1. bare (10-10) face of AlN, surface Al atom (bonded to H and 3 N; 0.1 Å above the adsorbate-free surface's top heavy atom; one of 2 alike) beside reacted Si2H6 (split into H4Si2 (on N) and 2 × H (on Al)), surface concentration Γ = 1.08 nm⁻²: HSE06 ΔSCF on r²SCAN+rVV10 geometries (remark: its lab check passed, but had no case like this; other products may be lower) XPS chemical shift of Al 2p3/2 from the substrate component 0.36 eV